Relaxed structures from a DFT study of these cases:
- tetrakis(dimethylamido)hafnium adsorbed on a full inhibitor layer of imidazole (bound by imidazole → C3H3N2* + ½ H2; 6.1 per nm²) on bare W(110)
- the reaction [C3H2N2]H* + Hf(NMe2)4 → [C3H2N2]Hf(NMe2)3* + HNMe2 (Hf(NMe2)4 = tetrakis(dimethylamido)hafnium) at a full inhibitor layer of imidazole (bound by imidazole → C3H3N2* + ½ H2; 6.1 per nm²) on bare W(110)
- the reaction Hf(NMe2)4 → C8H23HfN4* + H* (by C-H scission; Hf(NMe2)4 = tetrakis(dimethylamido)hafnium) at a full inhibitor layer of imidazole (bound by imidazole → C3H3N2* + ½ H2; 6.1 per nm²) on bare W(110)
- the reaction Hf(NMe2)4 → Hf(NMe2)3* + NMe2* (Hf(NMe2)4 = tetrakis(dimethylamido)hafnium) at a full inhibitor layer of imidazole (bound by imidazole → C3H3N2* + ½ H2; 6.1 per nm²) on bare W(110)
- tetrakis(dimethylamido)hafnium adsorbed on a full inhibitor layer of imidazole (bound by imidazole → C3H3N2* + ½ H2; 6.1 per nm²), less one molecule per cell, on bare W(110)
- the reaction [C3H2N2]H* + Hf(NMe2)4 → [C3H2N2]Hf(NMe2)3* + HNMe2 (Hf(NMe2)4 = tetrakis(dimethylamido)hafnium) at a full inhibitor layer of imidazole (bound by imidazole → C3H3N2* + ½ H2; 6.1 per nm²), less one molecule per cell, on bare W(110)
- the reaction Hf(NMe2)4 → C8H23HfN4* + H* (by C-H scission; Hf(NMe2)4 = tetrakis(dimethylamido)hafnium) at a full inhibitor layer of imidazole (bound by imidazole → C3H3N2* + ½ H2; 6.1 per nm²), less one molecule per cell, on bare W(110)
- the reaction Hf(NMe2)4 → Hf(NMe2)3* + NMe2* (Hf(NMe2)4 = tetrakis(dimethylamido)hafnium) at a full inhibitor layer of imidazole (bound by imidazole → C3H3N2* + ½ H2; 6.1 per nm²), less one molecule per cell, on bare W(110)

They can include metastable forms and reference structures, such as a clean host or a free molecule. Learned potentials proposed many of the starting structures, and made any amorphous part.

A slab (C35H51HfN22W84), relaxed in r2SCAN+rVV10 with the first 42 atoms held:
193
Lattice="12.9382 0 0 -5.9863 11.47 0 0 0 32.5" pbc="T T F"
W 3.862 0.273 6
W 11.586 0.819 6
W 6.373 1.365 6
W 1.159 1.912 6
W 8.883 2.458 6
W 3.669 3.004 6
W -1.545 3.55 6
W 6.179 4.096 6
W 0.965 4.643 6
W 8.69 5.189 6
W 3.476 5.735 6
W -1.738 6.281 6
W 5.986 6.827 6
W 0.772 7.374 6
W 8.497 7.92 6
W 3.283 8.466 6
W -1.931 9.012 6
W 5.793 9.558 6
W 0.579 10.104 6
W -4.635 10.651 6
W 3.09 11.197 6
W 0 0 8.235
W 7.724 0.546 8.235
W 2.51 1.092 8.235
W 10.235 1.639 8.235
W 5.021 2.185 8.235
W -0.193 2.731 8.235
W 7.531 3.277 8.235
W 2.317 3.823 8.235
W 10.042 4.37 8.235
W 4.828 4.916 8.235
W -0.386 5.462 8.235
W 7.338 6.008 8.235
W 2.124 6.554 8.235
W -3.09 7.101 8.235
W 4.635 7.647 8.235
W -0.579 8.193 8.235
W 7.145 8.739 8.235
W 1.931 9.285 8.235
W -3.283 9.832 8.235
W 4.441 10.378 8.235
W -0.772 10.924 8.235
W -1.929 8.993 10.427
W 3.851 0.27 10.47
W 11.573 0.826 10.463
W 6.389 1.37 10.466
W 1.158 1.889 10.474
W 8.875 2.474 10.467
W 3.656 2.991 10.482
W -1.539 3.547 10.463
W 6.173 4.109 10.465
W 0.95 4.637 10.454
W 8.694 5.186 10.475
W 3.49 5.735 10.456
W -1.747 6.281 10.482
W 6.001 6.84 10.471
W 0.8 7.37 10.451
W 8.497 7.91 10.48
W 3.306 8.467 10.454
W 5.793 9.564 10.47
W 0.573 10.106 10.461
W -4.642 10.645 10.485
W 3.077 11.193 10.501
W 5.037 2.209 12.603
W 2.291 3.836 12.62
W 4.81 4.932 12.626
W 2.084 6.521 12.58
W -0.581 8.196 12.643
W -3.267 9.852 12.616
W -0.77 10.906 12.602
W 0.039 0.004 12.68
W 7.716 0.588 12.651
W 10.252 1.649 12.717
W -0.214 2.721 12.674
W 7.502 3.256 12.735
W 10.032 4.388 12.684
W -0.402 5.496 12.685
W 7.3 5.989 12.692
W 4.623 7.662 12.675
W 7.15 8.755 12.707
W 4.489 10.376 12.677
W 2.538 1.13 12.761
W -3.109 7.085 12.752
W 1.937 9.285 12.76
N 4.181 3.609 14.242
C 3.315 2.456 14.313
C 2.692 7.948 14.31
N 0.31 11.295 14.41
C 1.361 10.394 14.477
C -3.726 10.759 14.492
N -4.943 11.416 14.615
C 10.299 0.795 14.715
C -0.044 3.591 14.656
C 9.323 4.026 14.701
C 7.325 6.805 14.696
C -1.211 8.091 14.679
N 8.087 3.465 14.834
N -0.361 4.908 14.793
N 3.996 7.867 14.769
N 7.197 8.153 14.81
N 4.564 10.931 14.785
N -2.423 7.503 14.862
H 0.955 7.002 15.035
N 1.961 7.085 15.118
C 4.557 3.951 15.542
C 6.088 0.391 15.663
N 3.176 2.253 15.68
H 5.23 4.771 15.708
H 5.316 1.124 15.825
N 1.725 10.38 15.815
N -3.23 10.666 15.777
N 0.242 3.151 15.916
C 4.01 7.052 15.868
N -0.788 8.51 15.913
C 0.798 0.172 15.955
N 10.245 1.23 16.005
N 9.762 4.263 15.974
N 7.256 6.311 15.966
H -2.382 10.168 16.007
H 2.65 1.488 16.075
H 0.547 2.212 16.115
C -0.263 5.265 16.115
C 2.763 6.564 16.108
C 7.063 8.482 16.13
H 0.083 9.001 16.073
H 2.621 10.025 16.121
C 4.657 10.551 16.097
C 7.79 3.319 16.161
H -2.291 4.706 16.19
H 7.389 5.337 16.21
C -2.732 7.54 16.194
H -0.16 0.521 16.306
H 10.06 2.184 16.272
C 3.927 3.135 16.413
H 4.921 6.855 16.403
H 4.835 9.53 16.385
H 6.874 2.865 16.498
H -0.478 6.255 16.479
H 6.966 9.495 16.463
C 0.985 11.308 16.526
H -3.637 7.125 16.589
C -4.136 11.151 16.68
C 0.116 4.165 16.836
H 2.392 5.859 16.831
C 10.449 0.186 16.882
C 8.827 3.831 16.902
C 7.1 7.339 16.876
C -1.727 8.17 16.878
H 3.956 3.105 17.491
H 7.137 0.01 17.577
H -3.994 11.07 17.745
H 0.289 4.025 17.891
H 7.055 7.175 17.94
H 1.343 7.847 17.889
H -1.594 8.384 17.928
H 10.431 0.313 17.952
H 8.979 3.914 17.966
H -1.393 11.192 18.434
H 2.545 9.883 18.524
H 5.367 1.291 18.663
H -3.857 8.767 18.805
H 0.193 7.124 19.019
C 1.117 7.704 18.954
C 4.663 0.577 19.121
H 3.673 1.064 19.141
H -2.477 6.668 19.439
H 1.934 7.091 19.369
N 0.995 8.968 19.647
C 2.226 9.728 19.565
C -3.602 9.122 19.817
H -3.593 10.215 19.801
H 2.11 10.713 20.03
H 3.055 9.212 20.075
N -2.323 8.619 20.265
N 5.086 0.162 20.442
C -2.326 7.177 20.406
H -4.415 8.809 20.489
Hf -0.61 9.634 20.711
H -1.374 6.822 20.818
H 5.995 1.995 20.976
H -3.121 6.838 21.087
C 5.238 1.283 21.34
H 4.298 1.845 21.452
H 5.546 0.937 22.328
H 1.916 9.072 22.484
N -0.149 9.379 22.674
H -2.17 9.602 23.214
C 1.146 9.109 23.258
C -1.196 9.412 23.676
H 1.159 8.146 23.791
H 1.432 9.883 23.985
H -1.268 8.461 24.224
H -1.02 10.205 24.419

A slab (C35H51HfN22W84), relaxed in r2SCAN+rVV10 with the first 42 atoms held:
193
Lattice="12.9382 0 0 -5.9863 11.47 0 0 0 32.5" pbc="T T F"
W 3.862 0.273 6
W 11.586 0.819 6
W 6.373 1.365 6
W 1.159 1.912 6
W 8.883 2.458 6
W 3.669 3.004 6
W -1.545 3.55 6
W 6.179 4.096 6
W 0.965 4.643 6
W 8.69 5.189 6
W 3.476 5.735 6
W -1.738 6.281 6
W 5.986 6.827 6
W 0.772 7.374 6
W 8.497 7.92 6
W 3.283 8.466 6
W -1.931 9.012 6
W 5.793 9.558 6
W 0.579 10.104 6
W -4.635 10.651 6
W 3.09 11.197 6
W 0 0 8.235
W 7.724 0.546 8.235
W 2.51 1.092 8.235
W 10.235 1.639 8.235
W 5.021 2.185 8.235
W -0.193 2.731 8.235
W 7.531 3.277 8.235
W 2.317 3.823 8.235
W 10.042 4.37 8.235
W 4.828 4.916 8.235
W -0.386 5.462 8.235
W 7.338 6.008 8.235
W 2.124 6.554 8.235
W -3.09 7.101 8.235
W 4.635 7.647 8.235
W -0.579 8.193 8.235
W 7.145 8.739 8.235
W 1.931 9.285 8.235
W -3.283 9.832 8.235
W 4.441 10.378 8.235
W -0.772 10.924 8.235
W -1.929 8.993 10.427
W 3.85 0.271 10.469
W 11.574 0.825 10.468
W 6.388 1.37 10.466
W 1.158 1.889 10.475
W 8.876 2.473 10.467
W 3.655 2.992 10.479
W -1.539 3.546 10.465
W 6.174 4.109 10.461
W 0.947 4.635 10.452
W 8.695 5.185 10.475
W 3.487 5.735 10.452
W -1.746 6.28 10.484
W 6 6.842 10.469
W 0.8 7.369 10.451
W 8.496 7.909 10.477
W 3.309 8.471 10.454
W 5.794 9.567 10.47
W 0.576 10.103 10.468
W -4.644 10.646 10.488
W 3.078 11.194 10.503
W 5.036 2.213 12.602
W 2.296 3.846 12.614
W 4.813 4.934 12.613
W 2.088 6.534 12.571
W -0.591 8.199 12.649
W -3.271 9.853 12.614
W -0.77 10.908 12.601
W 0.041 0.006 12.695
W 7.716 0.584 12.654
W 10.247 1.652 12.719
W -0.215 2.722 12.674
W 7.496 3.254 12.731
W 10.032 4.387 12.687
W -0.396 5.502 12.691
W 7.297 5.991 12.689
W -3.115 7.084 12.746
W 4.627 7.663 12.666
W 7.151 8.756 12.709
W 4.489 10.371 12.678
W 2.543 1.13 12.757
W 1.928 9.28 12.766
N 4.121 3.647 14.223
C 3.31 2.458 14.307
C 2.614 7.905 14.349
N 0.309 11.298 14.41
C 1.361 10.398 14.488
C -3.706 10.776 14.484
N -4.936 11.4 14.648
C 10.283 0.793 14.714
C -0.076 3.581 14.66
C 9.31 4.023 14.704
C 7.285 6.802 14.693
C -1.252 8.098 14.677
N 8.07 3.468 14.823
N -0.387 4.898 14.799
N 3.925 7.807 14.762
N 7.19 8.153 14.814
N 4.562 10.931 14.786
N -2.455 7.494 14.855
H 0.88 7.092 15.191
N 1.877 7.231 15.3
C 4.423 4.065 15.521
C 6.071 0.396 15.658
N 3.154 2.283 15.677
H 5.04 4.93 15.678
N -3.162 10.691 15.748
H 5.294 1.128 15.806
N 1.711 10.391 15.831
N 0.2 3.132 15.918
N -0.844 8.526 15.916
H -2.28 10.24 15.938
C 0.85 0.143 16
N 10.226 1.23 16.004
N 9.733 4.256 15.984
N 7.191 6.304 15.96
C 3.948 7.185 15.972
H 2.605 1.538 16.08
H 0.492 2.188 16.113
C 7.75 3.329 16.145
C -0.291 5.249 16.123
C 7.066 8.478 16.136
H 0.021 9.023 16.084
C 4.663 10.556 16.097
H -2.32 4.694 16.211
H 7.301 5.325 16.195
C -2.771 7.521 16.186
H 2.594 10.023 16.16
H 10.04 2.184 16.267
C 2.676 6.817 16.325
H -0.104 0.462 16.39
C 3.807 3.246 16.398
H 4.858 9.54 16.391
H 6.821 2.891 16.467
H -0.521 6.234 16.494
H 4.867 7.014 16.505
H 7.002 9.493 16.474
C 0.958 11.314 16.534
H -3.672 7.088 16.574
C -4.042 11.146 16.686
C 0.078 4.143 16.842
C 10.447 0.191 16.882
C 8.782 3.832 16.899
C 7.067 7.33 16.875
C -1.779 8.161 16.876
H 2.303 6.245 17.157
H 3.776 3.276 17.475
H 7.084 0.01 17.59
H -3.838 11.064 17.742
H 0.238 3.997 17.898
H 7.019 7.159 17.938
H -1.641 8.385 17.922
H 10.43 0.318 17.952
H 8.918 3.92 17.965
H 5.621 1.661 18.204
H 0.699 7.797 18.196
H 4.035 0.959 18.529
H -4.768 9.323 18.785
H 1.254 9.384 18.751
C 4.93 1.367 19.007
C 0.892 8.411 19.088
H -3.565 8.162 19.334
H 4.646 2.294 19.536
H -1.095 6.63 19.522
H 1.705 7.917 19.643
H 1.332 0.221 19.702
H 7.506 1.12 19.704
C -4.163 9.02 19.65
N 5.525 0.399 19.9
N -0.294 8.559 19.897
N -3.312 10.093 20.118
C -0.796 7.279 20.361
H 8.081 8.683 20.435
C 6.755 0.899 20.48
C -4.073 11.257 20.531
Hf -1.331 10.158 20.589
H 2.579 0.578 20.901
H 6.596 1.827 21.05
H -0.043 6.736 20.953
H -1.676 7.412 21.004
H 7.192 0.165 21.163
H -4.785 11.022 21.337
H 0.834 9.286 22.497
N -1.108 10.079 22.619
H -3.013 10.809 23.123
C 0.112 9.618 23.248
C -2.091 10.472 23.603
H 0.589 10.409 23.848
H -0.075 8.77 23.925
H -1.728 11.292 24.242
H -2.355 9.637 24.271

A slab (C35H51HfN22W84), relaxed in r2SCAN+rVV10 with the first 42 atoms held:
193
Lattice="12.9382 0 0 -5.9863 11.47 0 0 0 32.5" pbc="T T F"
W 3.862 0.273 6
W 11.586 0.819 6
W 6.373 1.365 6
W 1.159 1.912 6
W 8.883 2.458 6
W 3.669 3.004 6
W -1.545 3.55 6
W 6.179 4.096 6
W 0.965 4.643 6
W 8.69 5.189 6
W 3.476 5.735 6
W -1.738 6.281 6
W 5.986 6.827 6
W 0.772 7.374 6
W 8.497 7.92 6
W 3.283 8.466 6
W -1.931 9.012 6
W 5.793 9.558 6
W 0.579 10.104 6
W -4.635 10.651 6
W 3.09 11.197 6
W 0 0 8.235
W 7.724 0.546 8.235
W 2.51 1.092 8.235
W 10.235 1.639 8.235
W 5.021 2.185 8.235
W -0.193 2.731 8.235
W 7.531 3.277 8.235
W 2.317 3.823 8.235
W 10.042 4.37 8.235
W 4.828 4.916 8.235
W -0.386 5.462 8.235
W 7.338 6.008 8.235
W 2.124 6.554 8.235
W -3.09 7.101 8.235
W 4.635 7.647 8.235
W -0.579 8.193 8.235
W 7.145 8.739 8.235
W 1.931 9.285 8.235
W -3.283 9.832 8.235
W 4.441 10.378 8.235
W -0.772 10.924 8.235
W -1.933 8.992 10.427
W 3.848 0.266 10.465
W 11.56 0.826 10.474
W 6.389 1.368 10.458
W 1.154 1.89 10.477
W 8.885 2.468 10.487
W 3.652 2.99 10.477
W -1.542 3.539 10.479
W 6.172 4.107 10.455
W 0.955 4.638 10.46
W 8.695 5.184 10.467
W 3.487 5.732 10.458
W -1.742 6.286 10.48
W 6.003 6.841 10.457
W 0.805 7.368 10.455
W 8.498 7.911 10.482
W 3.312 8.472 10.46
W 5.798 9.568 10.454
W 0.577 10.102 10.467
W -4.641 10.642 10.487
W 3.078 11.203 10.508
W 7.721 0.585 12.64
W 5.034 2.21 12.586
W 2.299 3.852 12.629
W 4.815 4.92 12.611
W 2.087 6.536 12.604
W 4.658 7.679 12.62
W -3.287 9.857 12.64
W -0.785 10.897 12.589
W 0.012 0 12.655
W -0.218 2.722 12.652
W 7.489 3.252 12.72
W 10.044 4.383 12.655
W -0.395 5.521 12.686
W 7.298 5.981 12.676
W -3.113 7.075 12.744
W -0.61 8.209 12.651
W 7.148 8.754 12.729
W 4.476 10.406 12.676
W 2.524 1.133 12.762
W 1.93 9.268 12.768
W 10.217 1.661 12.87
N 4.123 3.628 14.236
C 3.4 2.376 14.291
C 2.487 7.879 14.424
C 1.408 10.47 14.45
N 0.311 11.316 14.361
N 1.048 0.09 14.535
C 0.065 3.711 14.544
C -3.816 10.741 14.523
C 9.381 3.888 14.633
N 3.793 7.475 14.581
C 7.32 6.754 14.692
C -1.305 8.185 14.666
N 4.573 10.963 14.741
N 8.114 3.403 14.772
N -0.552 4.913 14.762
N 7.243 8.105 14.843
N -2.429 7.449 14.874
C 10.26 0.78 15.087
C 4.514 3.957 15.539
C 6.064 0.431 15.594
N 0.865 3.508 15.638
N 1.896 7.65 15.645
H 5.285 1.149 15.736
N 3.341 2.099 15.669
H 1.531 2.75 15.719
H 5.112 4.83 15.714
C 0.724 0.42 15.836
H 0.906 7.772 15.795
H 5.117 9.187 15.775
C 4.853 10.221 15.838
N 1.798 10.553 15.769
N 9.85 4.077 15.899
C 3.99 7.073 15.869
N -0.923 8.671 15.899
N -3.442 10.647 15.855
H -0.143 1.025 16.045
H 3.174 1.154 15.986
C -0.109 5.436 15.954
N 7.262 6.228 15.952
H -0.264 9.428 16.024
C 7.825 3.257 16.093
H -2.194 4.518 16.065
H 2.664 10.164 16.114
H 7.386 5.244 16.159
H 4.951 6.769 16.239
C -2.72 7.447 16.208
C 7.186 8.401 16.181
H -2.794 9.947 16.195
H 6.875 2.879 16.425
C 4.052 3.031 16.4
H -0.48 6.364 16.35
N 10.347 0.859 16.492
C 0.784 4.57 16.503
C 2.799 7.185 16.54
H 7.149 9.41 16.546
C 0.989 11.418 16.468
H -3.54 6.889 16.615
C -4.367 11.287 16.662
C 8.905 3.695 16.824
C 7.181 7.237 16.894
C -1.811 8.222 16.879
C 4.747 11.049 16.916
H 1.37 4.626 17.404
H 7.142 0.138 17.517
H -1.451 2.889 17.473
H 4.17 2.95 17.47
H 2.542 6.953 17.56
H -4.299 11.25 17.738
H 9.04 3.804 17.885
H -1.672 8.429 17.927
H 5.098 10.826 17.923
H 0.766 2.647 18.033
H 7.171 7.046 17.954
H 3.134 9.476 17.958
H 1.4 9.419 18.31
H -0.036 1.104 18.395
H 6.986 2.135 18.414
N -1.317 2.772 18.48
Hf 9.774 1.126 18.728
C 0.016 2.159 18.652
H -0.557 4.747 18.746
C 2.39 9.683 18.725
H -2.314 4.591 18.88
H 7.066 3.799 19.013
C -1.365 4.106 19.103
N 2.435 11.057 19.176
C 7.241 2.744 19.283
H 2.569 8.985 19.56
H 0.316 2.239 19.693
N 8.606 2.507 19.708
H 4.729 9.819 19.718
H 0.472 10.992 19.988
H 6.527 2.492 20.081
N 11.031 0.387 20.202
H -1.283 4.004 20.185
C 1.518 11.16 20.302
C 5.102 10.443 20.528
H 6.139 10.135 20.734
H 7.568 0.662 20.784
H 8.737 4.285 20.851
C 8.853 3.194 20.955
H 11.678 2.188 21.091
H 1.741 10.392 21.059
C 11.686 1.114 21.264
H 9.857 2.999 21.329
H -0.201 0.806 21.389
H 4.509 10.201 21.425
H 8.144 2.874 21.736
H 11.19 0.938 22.233

A slab (C33H44HfN21W84), relaxed in r2SCAN+rVV10 with the first 42 atoms held:
183
Lattice="12.9382 0 0 -5.9863 11.47 0 0 0 32.5" pbc="T T F"
W 3.862 0.273 6
W 11.586 0.819 6
W 6.373 1.365 6
W 1.159 1.912 6
W 8.883 2.458 6
W 3.669 3.004 6
W -1.545 3.55 6
W 6.179 4.096 6
W 0.965 4.643 6
W 8.69 5.189 6
W 3.476 5.735 6
W -1.738 6.281 6
W 5.986 6.827 6
W 0.772 7.374 6
W 8.497 7.92 6
W 3.283 8.466 6
W -1.931 9.012 6
W 5.793 9.558 6
W 0.579 10.104 6
W -4.635 10.651 6
W 3.09 11.197 6
W 0 0 8.235
W 7.724 0.546 8.235
W 2.51 1.092 8.235
W 10.235 1.639 8.235
W 5.021 2.185 8.235
W -0.193 2.731 8.235
W 7.531 3.277 8.235
W 2.317 3.823 8.235
W 10.042 4.37 8.235
W 4.828 4.916 8.235
W -0.386 5.462 8.235
W 7.338 6.008 8.235
W 2.124 6.554 8.235
W -3.09 7.101 8.235
W 4.635 7.647 8.235
W -0.579 8.193 8.235
W 7.145 8.739 8.235
W 1.931 9.285 8.235
W -3.283 9.832 8.235
W 4.441 10.378 8.235
W -0.772 10.924 8.235
W 0.798 7.367 10.449
W 3.312 8.468 10.448
W -1.931 8.996 10.432
W 3.853 0.265 10.474
W 11.564 0.827 10.467
W 6.393 1.371 10.467
W 1.155 1.892 10.479
W 8.881 2.472 10.481
W 3.652 2.99 10.478
W -1.54 3.543 10.471
W 6.174 4.11 10.459
W 0.949 4.636 10.453
W 8.692 5.186 10.469
W 3.488 5.73 10.453
W -1.745 6.288 10.481
W 6.003 6.84 10.462
W 8.498 7.914 10.484
W 5.798 9.565 10.454
W 0.578 10.103 10.476
W -4.639 10.643 10.491
W 3.078 11.199 10.5
W 5.038 2.215 12.589
W 2.298 3.856 12.629
W 4.809 4.929 12.617
W 2.082 6.539 12.575
W 4.651 7.673 12.637
W 4.481 10.381 12.648
W -0.769 10.906 12.612
W 0.017 0.007 12.665
W 7.725 0.583 12.654
W -0.211 2.724 12.653
W 7.486 3.262 12.738
W 10.037 4.382 12.658
W -0.402 5.518 12.688
W 7.293 5.986 12.687
W -3.115 7.081 12.745
W -0.602 8.211 12.658
W 7.154 8.758 12.72
W -3.28 9.864 12.652
W 2.533 1.127 12.757
W 10.213 1.674 12.799
W 1.929 9.262 12.757
N 4.053 3.674 14.239
C 3.421 2.376 14.283
C 2.541 7.808 14.385
N 0.392 11.329 14.392
C 1.405 10.375 14.474
C -3.81 10.756 14.539
N 1.031 0.072 14.564
C 0.117 3.69 14.559
C 9.369 3.918 14.641
C 7.285 6.786 14.695
N 3.87 7.631 14.677
C -1.285 8.134 14.679
N 4.573 10.979 14.685
N 8.104 3.419 14.822
N -0.464 4.908 14.774
N 7.241 8.138 14.835
C 10.134 0.799 14.868
N -2.444 7.449 14.868
H 0.859 7.389 15.549
N 1.866 7.444 15.523
C 6.192 0.441 15.634
N 3.377 2.083 15.65
C 4.367 4.044 15.553
N 0.808 3.409 15.708
H 4.853 4.983 15.749
H 5.47 1.222 15.783
H 1.406 2.604 15.821
N 1.752 10.35 15.811
C 0.716 0.395 15.871
N 9.853 4.174 15.881
N -0.897 8.59 15.915
C 4.822 10.396 15.881
N -3.414 10.675 15.868
H 3.223 1.138 15.969
H -2.165 4.563 16.034
C -0.147 5.34 16.041
N 7.202 6.274 15.958
C 3.99 7.257 15.976
H 5.181 9.391 15.962
H -0.162 0.97 16.109
H -0.106 9.201 16.07
H 2.61 9.931 16.142
N 10.085 1.03 16.234
C 7.837 3.351 16.153
H 7.278 5.289 16.169
C -2.747 7.449 16.2
C 7.186 8.448 16.168
H -2.739 9.994 16.194
C 3.965 3.075 16.398
H 4.942 7.087 16.447
H 6.878 3.034 16.532
H -0.542 6.249 16.464
C 2.73 7.135 16.518
H 7.181 9.46 16.526
C 1.037 11.307 16.52
C 0.655 4.409 16.629
H -3.596 6.931 16.596
C -4.344 11.293 16.687
C 4.555 11.324 16.845
C 8.941 3.828 16.853
C 7.149 7.291 16.891
C -1.803 8.17 16.884
H -1.324 2.859 17.489
H 4.03 3.013 17.472
H 2.409 6.817 17.495
H 1.086 4.356 17.615
H 1.088 11.357 17.601
H -4.271 11.265 17.763
H 9.04 4.18 17.866
H -1.662 8.358 17.935
H 4.804 11.277 17.904
H 7.134 7.109 17.953
H 3.248 9.68 18.118
Hf 9.059 1.473 18.159
H 5.96 1.572 18.416
C -1.171 2.786 18.566
H -0.227 2.236 18.726
H 5.678 3.287 18.761
H 1.683 9.381 18.892
H -1.024 3.804 18.959
C 2.67 9.864 19.022
C 6.213 2.384 19.104
N 10.654 2.124 19.203
N 7.634 2.611 19.17
N 2.538 11.279 19.313
H 7.416 4.674 19.627
H 3.167 9.332 19.847
C 7.9 3.755 20.009
H 5.785 2.122 20.087
H 8.972 3.943 20.086
C 10.877 1.931 20.618
H 0.858 10.926 20.564
C 1.857 11.394 20.594
H 11.754 1.291 20.802
H 7.721 0.966 20.882
H 7.515 3.61 21.033
H 10.014 1.462 21.088
H 11.064 2.89 21.126
H 2.419 10.875 21.385

A slab (C32H48HfN20W84), relaxed in r2SCAN+rVV10 with the first 42 atoms held:
185
Lattice="12.9382 0 0 -5.9863 11.47 0 0 0 30" pbc="T T F"
W 3.862 0.273 6
W 11.586 0.819 6
W 6.373 1.365 6
W 1.159 1.912 6
W 8.883 2.458 6
W 3.669 3.004 6
W -1.545 3.55 6
W 6.179 4.096 6
W 0.965 4.643 6
W 8.69 5.189 6
W 3.476 5.735 6
W -1.738 6.281 6
W 5.986 6.827 6
W 0.772 7.374 6
W 8.497 7.92 6
W 3.283 8.466 6
W -1.931 9.012 6
W 5.793 9.558 6
W 0.579 10.104 6
W -4.635 10.651 6
W 3.09 11.197 6
W 0 0 8.235
W 7.724 0.546 8.235
W 2.51 1.092 8.235
W 10.235 1.639 8.235
W 5.021 2.185 8.235
W -0.193 2.731 8.235
W 7.531 3.277 8.235
W 2.317 3.823 8.235
W 10.042 4.37 8.235
W 4.828 4.916 8.235
W -0.386 5.462 8.235
W 7.338 6.008 8.235
W 2.124 6.554 8.235
W -3.09 7.101 8.235
W 4.635 7.647 8.235
W -0.579 8.193 8.235
W 7.145 8.739 8.235
W 1.931 9.285 8.235
W -3.283 9.832 8.235
W 4.441 10.378 8.235
W -0.772 10.924 8.235
W 6.398 1.359 10.449
W 3.301 8.472 10.421
W -1.923 8.99 10.443
W 3.854 0.269 10.47
W 11.571 0.826 10.477
W 1.16 1.891 10.47
W 8.877 2.471 10.47
W 3.664 3.012 10.482
W -1.535 3.548 10.463
W 6.167 4.095 10.479
W 0.944 4.629 10.458
W 8.698 5.19 10.473
W 3.476 5.732 10.477
W -1.738 6.286 10.484
W 5.99 6.817 10.481
W 0.792 7.362 10.454
W 8.496 7.92 10.466
W 5.799 9.565 10.475
W 0.579 10.093 10.473
W -4.644 10.647 10.474
W 3.091 11.195 10.496
W 5.018 2.21 12.642
W 2.31 3.805 12.634
W 7.339 6.019 12.615
W 2.103 6.592 12.566
W 4.568 7.688 12.645
W 7.126 8.719 12.64
W -3.299 9.834 12.621
W -0.776 10.91 12.627
W 7.689 0.591 12.659
W 2.523 1.083 12.665
W 10.22 1.67 12.712
W -0.207 2.704 12.693
W 7.454 3.245 12.712
W 10.044 4.395 12.661
W -0.363 5.496 12.71
W -3.116 7.085 12.745
W -0.575 8.189 12.702
W 1.916 9.289 12.68
W 4.452 10.342 12.707
W -5.961 11.462 12.681
W 4.786 5.017 12.774
C 5.65 6.271 14.335
N 6.412 7.483 14.28
C 3.844 2.675 14.364
N 3.614 4.07 14.395
N 0.407 11.246 14.413
C 1.355 10.229 14.486
C -3.762 10.777 14.491
C 10.143 0.82 14.714
C -0.11 3.547 14.68
C 9.307 4.103 14.675
C -1.324 8.017 14.71
N -5.022 11.314 14.676
N 8.023 3.659 14.759
N -0.259 4.892 14.802
N -2.55 7.453 14.847
N 4.532 10.984 14.773
N 3.45 2.232 15.624
C 3.069 4.407 15.636
C 6.714 7.874 15.588
C 6.257 0.364 15.672
N 5.556 6.014 15.696
H 5.614 1.213 15.825
H 2.743 5.412 15.839
H 7.291 8.763 15.781
N 1.69 10.148 15.824
N -3.197 10.71 15.755
H 3.369 1.256 15.866
H -2.329 10.222 15.93
N 9.986 1.218 16.01
N -0.01 3.068 15.954
N 9.699 4.359 15.954
N -0.94 8.415 15.963
C -5.24 11.464 16.027
C 7.624 3.653 16.064
C -0.207 5.24 16.126
H 5.048 5.223 16.064
H 2.553 9.717 16.119
C 4.625 10.587 16.078
H 0.175 2.101 16.164
H -2.331 4.729 16.205
C -2.915 7.477 16.167
H -0.042 8.843 16.153
H 9.68 2.138 16.288
H 12.723 0.279 16.424
C 2.963 3.281 16.377
H 6.642 3.324 16.359
C 6.185 6.969 16.443
H 4.944 9.593 16.351
H -0.28 6.259 16.459
H 9.083 7.075 16.508
C 1.062 11.165 16.539
C -4.124 11.059 16.707
C 8.663 4.098 16.838
C 10.28 0.182 16.875
C -0.057 4.097 16.868
H 3.337 7.455 16.917
C -1.916 8.068 16.891
H 2.549 3.143 17.361
H 6.217 6.925 17.52
H 2.082 6.407 17.59
H 1.241 11.319 17.591
C 2.659 7.326 17.776
H 1.936 8.158 17.76
H -3.926 10.989 17.765
H 10.225 0.288 17.946
H 5.118 3.295 17.948
H 0.066 3.946 17.929
H 8.751 4.254 17.901
H -1.809 8.255 17.946
H 5.486 4.905 18.591
H 4.861 8.673 18.578
C 5.173 3.895 18.869
H 3.423 1.922 19.02
H 0.226 6.964 19.009
N 3.365 7.251 19.041
H -0.936 5.643 19.121
C 4.094 8.46 19.338
H 3.428 9.338 19.369
H 5.966 3.456 19.494
N 3.898 3.919 19.554
C -0.196 6.225 19.692
C 3.485 2.577 19.906
Hf 2.875 5.601 20.117
N 0.842 5.392 20.259
H 4.589 8.375 20.307
H 2.5 2.577 20.383
H -0.749 6.767 20.476
H 4.194 2.1 20.6
H -0.349 3.687 20.706
C 0.3 4.43 21.197
H 1.101 3.882 21.705
H 5.211 4.662 22.027
H -0.3 4.922 21.978
N 3.55 5.935 22.001
H 1.95 7.261 22.327
C 4.679 5.348 22.687
C 2.811 6.841 22.857
H 5.39 6.117 23.025
H 3.436 7.681 23.195
H 4.366 4.787 23.581
H 2.43 6.335 23.757
